First-principles data

ZrO2:Al (Pca2₁, 12.5% cation-site substitution, 3.12% of O sites vacant for charge balance) ((001)-oriented film at +2% biaxial strain, single Zr28Al4O62 special quasirandom structure) was studied in r2SCAN+rVV10 (remark: the polar phase is strongly distorted; a more distorted form of the stress-free polar phase is lower), where its V/N_cation equals 34.47 Å³, its average anion off-centring along the polar direction, relative to the fluorite sites equals 0.161 Å and its (σxx + σyy)/2 with z along the plane normal, tensile positive equals 6.6 GPa. The (O(i) + Y(Al)) complex in α-Al2O3 in #167 (charge +2, spin 1, about C1 symmetry, nucleus: O with 3 Al at 1.90 to 2.17 Å, 1 O at 2.08 Å and 1 Y at 2.35 Å, 4.87 Å from the atom with the most spin) was studied in PBEsol on HSE06 geometries, where its isotropic ¹⁷O hyperfine constant A_iso equals -13.7 MHz, its ¹⁷O anisotropic hfi parameter (A∥ − a)/2 equals -35.4 MHz, its quadrupolar coupling constant χ of oxygen-17 equals -5.61 MHz and its spin density integrated over the atom's Voronoi cell equals 0.445 electrons. Within LAK on r2SCAN geometries, an O atom (bonded to 2 In and 1 Ga; 3.13 Å from the defect) at an O vacancy holding two H (charge +2; as one H on metal and a hydroxyl; the missing O was bonded to 3 Ga; nearest metals Ga at 2.0 Å, Ga at 2.1 Å, Ga at 2.3 Å, Ga at 2.8 Å and Ga at 3.1 Å) in a-In-Ga-O (cation ratio In:Ga = 1:2) (remark: such values missed their lab check; a learned potential made the glass) is found to have a ¹⁷O quadrupolar coupling constant C_Q of 5.05 MHz. Within r2SCAN on r2SCAN+rVV10 geometries, a free-standing HfO2 slab (parent phase: polar orthorhombic Pca21, orientation: (111), cation layers: 6) (polarization along c, 1 OH⁻ adsorbed on the positive surface and 1 H⁺ on the negative surface per 45 Å² cell) (remark: not checked against measurements) is found to have a γ_surf (mean of both faces, relative to the crystal and free H2O at 0 K) of 1.06 J/m², an energy measured from the monoclinic (P21/c) bulk and a reservoir of free H2O at 0 K of 309.3 meV per cation, a parent bulk phase energy with the monoclinic (P21/c) bulk set to zero of 61.7 meV per cation and a H2O uptake energy of the bare film, normalised to the number of charge pairs placed on its faces (negative if favourable) of -2.680 eV. The reaction H(g) → H(surface) on initially clean Co(0001) after adsorption of 19.0 H atoms per nm² (0.63 nm² surface cell) was studied in r2SCAN+rVV10 (remark: this method missed its lab check), where its coverage-averaged reaction energy, 0 → this coverage equals -2.86 eV. Within ωB97M-V/C-PCM//B3LYP-D4, the Si–H bond of the SiGe model cluster SiH2(GeH3)–H oxidized by aqueous H2O2 in the presence of HCl (1 mol dm⁻³ preassociated etchant, 3 further water molecules treated explicitly, oxidation in one elementary step) (remark: this method missed its lab check) is found to have a ΔGRC relative to isolated reactants (T = 25 °C) of 38.2 kJ mol⁻¹ and a product-complex free energy at 25 °C, referenced to the free reactants of -401.3 kJ mol⁻¹. Within HSE06 hybrid DFT, a near-interface Si dangling bond with three Si back-bonds at Al2O3/Si(001) (0.5 Å into the Si from interface 2, the lower (001) face of Si against Al2O3, total charge 0, reaction: Si-H → bare Si + H on a nearby anion) (remark: one path at one site in one model; this method missed its lab check) is found to have a ΔE‡ (forward) of 1.91 eV, a barrier height for the reverse reaction of 0.85 eV and an energy change of the reaction (products minus reactants) of 1.06 eV. magnesium and germanium co-doped AlN, hexagonal BN-like polymorph with planarity enforced, 8.33% and 8.33% of cation sites respectively (σ = 0, single SQS configuration, Al40Mg4Ge4N48) was studied in DFT-LDA (remark: not checked against measurements), where its relative energy with respect to the wurtzite phase equals 188.9 meV per formula unit. Within CCSD(T)//ωB97X-D3(BJ), gaseous ZrH3 (name: zirconium trihydride) (remark: a ground state's spin is unsure) is found to have an electron affinity E(optimized neutral) − E(optimized anion) of 0.71 eV. An O atom (bonded to 1 Ga and 3 Zn; 3.17 Å from the defect) at interstitial H (charge -1; as a hydroxyl; nearest metals Zn at 2.2 Å, Zn at 2.3 Å, Zn at 2.4 Å, Zn at 2.5 Å and Zn at 2.8 Å) in amorphous Ga-Zn oxide (Ga:Zn = 1:1) was studied in HSE06 on r2SCAN geometries (remark: such values missed their lab check; a learned potential made the glass; metals trap two of the electrons; includes a lasting rearrangement of the glass), where its ¹⁷O quadrupolar coupling constant C_Q equals -4.72 MHz. interstitial Cl in amorphous In-Ga-Zn oxide (In:Ga:Zn = 5:1:3) (Fermi level at the conduction band minimum, against ½Cl2) was studied in HISS (remark: a learned potential made the glass; not checked against measurements), where its std. dev. of formation energy over sites, q = -1 equals 0.69 eV. Within PBEsol ΔSCF on r2SCAN+rVV10 geometries, a C atom (in C3H9Si; bonded to 3 H and Si; one of 3 alike) of reacted SiMe3Cl (split into C3H9Si (on O) and Cl (on Ga)) on OH-covered β-Ga2O3(010) (terminal hydroxyl density 5.8 nm⁻², bridging hydroxyl density 5.8 nm⁻²) (adsorbed at a surface density of 0.73 × 10¹⁴ per cm²) (remark: not checked against measurements; other products may be lower) is found to have a C 1s binding energy shift relative to C bonded to 3 H and one Si in gas-phase SiMe3Cl of -0.82 eV. An O atom (bonded to 2 Si at 1.63 Å with an angle of 139°; 2.1 Å from the defect's centre; 4.7 Å into the amorphous SiO2 from the interface at the N face (000-1) of GaN) at an O vacancy (charge 0; 4.1 Å into the amorphous SiO2 from the interface at the N face (000-1) of GaN) in a stack of SiO2/GaN structure with polar interfaces was studied in HSE06 hybrid DFT (remark: one small model of the interface), where its IAO partial charge on O in the ground state equals -0.91 e. Within r2SCAN+rVV10, the reaction O-MoCl4* + MeOH → O-MoCl3(OMe)* + HCl (co-reactant's ligand exchange; following O-H* + MoCl5 → O-MoCl4* + HCl; the grafted Mo is bonded to one O of the surface) on α-cristobalite SiO2(101) with 4.9 single silanols per nm² (1.63 nm² cell) (remark: this method missed its lab check on barriers; the path ends above the lowest product, and the step's own rise may be far lower; the saddle may be that of another motion) is found to have an overall reaction barrier, maximum energy rise from any state to a subsequent state, including product desorption of 1.31 eV. The reaction GeH4(g) + H* → GeH3* + H2(g) (exchange with a surface group; the molecule's Ge atom gives one of its own H atoms to the leaving group, and takes the surface's) at a surface Ge atom on Ge(111) surface with H termination (1.25 nm² surface cell) was studied in ωB97M-V//r2SCAN+rVV10 with a CCSD(T) cluster correction (remark: not checked against measurements), where its activation energy from the adsorbed state equals 2.22 eV, its ETS relative to separated reactants equals 2.06 eV, its Eb,rev referenced to the adsorbed products equals 2.54 eV and its overall reaction barrier, maximum energy rise from any state to a subsequent state, including product desorption equals 2.22 eV. Within optB88-vdW//rev-vdW-DF2, the reaction AlI3* → AlI2* + I* on Al/Ni-terminated NiAl(110) precovered with 3.0 (EtCp) per nm² (1.64 nm² cell) (remark: the same calculation in rev-vdW-DF2 missed its lab check on clean surfaces' barriers; the saddle has no imaginary mode on a rigid slab; any barrier to entering the layer is left out) is found to have an ETS relative to the gas-phase reactant of -0.57 eV. Within r2SCAN meta-GGA, O-site-doped InGaZnO4 (R3m, H/(H + O) = 1 at.%, N_H = 4.9×10²⁰ cm⁻³) (layered crystal, Ga and Zn never sharing a layer, neutral dopant supercell, site bonded to 1 Ga and 3 Zn, cell not relaxed after doping (undoped r2SCAN lattice), no spin-orbit) (remark: not checked against measurements) is found to have a v_doped/v_undoped (band velocity at the Fermi surface, supercell folding corrected) of 0.93, an unfolded-band spectral weight at kF of 96 %, a H contribution to the band at the Fermi level of 0.3 % and a host band weight on the substitution site before doping (at the Fermi surface) of 0.5 %. Within LAK on r2SCAN geometries, an O atom (bonded to 1 In and 2 Ga at 1.88 to 2.10 Å) in a-InGaZnO (In:Ga:Zn = 3:2:1) (quenched sample no. 8, free of defects) (remark: such values missed their lab check; a learned potential made the glass) is found to have a ¹⁷O quadrupolar coupling constant C_Q of 3.91 MHz. Within r2SCAN meta-GGA, a Ga atom (bonded to 4 O; 2.67 Å from the defect) at an O vacancy holding one H (charge +1; as H on metal; the missing O was bonded to 1 Ga and 3 Zn; nearest metals Zn at 1.8 Å, Zn at 1.8 Å, Zn at 2.2 Å, Ga at 2.7 Å and Zn at 3.3 Å) in a-InGaZnO (In:Ga:Zn = 1:1:2) (remark: not checked against measurements; a learned potential made the glass; without the cell's charged background, about 0.2 eV higher per unit of positive charge; with the core hole its sign may differ) is found to have an initial-state contribution to the Ga 1s binding energy shift from the average over Ga atoms in the defect-free film of 0.39 eV and an initial-state ΔBE(Ga 1s) vs. the same atom without the defect of 0.55 eV. Within PBE0-D3(BJ) on r2SCAN+rVV10 geometries, one H2 molecule in vitreous La2Si2O7 (most favorable site in one cell, center to nearest glass atom 2.95 Å before insertion, shortest contact after insertion 2.68 Å for H–O) (remark: not checked against measurements; a learned potential made the glass) is found to have a solution energy E_sol (gas-phase reference, negative = bound) of -0.26 eV. The (H(i) + C(B)) complex in c-BN (charge +1, spin 1/2, about C3v symmetry, nucleus: B with 4 N at 1.54 to 1.62 Å, 2.58 Å from the atom with the most spin, mean of 6 alike) was studied in r2SCAN on HSE06 geometries (remark: in a test radical the isotropic part was over 25% off the all-electron value), where its isotropic component of the boron-11 hyperfine interaction equals 4.23 MHz and its A_dip(¹¹B) (A∥ = A_iso + 2A_dip) equals 1.18 MHz. An O atom (bonded to 2 In and 1 Ga; 3.99 Å from the defect) at an O vacancy with one H 3.5 Å away (charge -1; as H on metal; the missing O was bonded to 2 In and 1 Ga; the metals nearest to the vacant site are In at 1.7 Å, In at 1.8 Å, In at 2.1 Å, In at 3.0 Å and In at 3.6 Å) in a-InGaZnO (In:Ga:Zn = 4:1:1) was studied in r2SCAN meta-GGA (remark: not checked against measurements; a learned potential made the glass; it may ionize in a larger cell; metals trap two of the electrons, and in HSE06 such forms are almost never as stable as charge +1; without the cell's charged background, about 0.2 eV higher per unit of positive charge; with the core hole its sign may differ), where its initial-state contribution to the O 1s binding energy shift from the average over O atoms in the defect-free film equals 0.17 eV and its initial-state ΔBE(O 1s) vs. the same atom without the defect equals 0.03 eV. Within DD-r2SCAN, a vanadium-on-lanthanum substitution in hexagonal La2O3 (total magnetic moment 1 μB for q = +1 and 2 μB for q = 0) (remark: such barriers missed their lab check, and real ones can be far lower) is found to have a non-radiative electron-capture barrier by Marcus theory, starting from charge state +1 of 0.29 eV. the gas-phase protolysis RhClF2 + HF → RhF3 + HCl was studied in PW6B95-D3(BJ)//ωB97X-D3(BJ) (remark: the same calculation in ωB97M-V missed its lab check on transition metals' reaction enthalpies), where its molar reaction enthalpy ΔrH at T = 298 K equals 88.4 kJ mol⁻¹.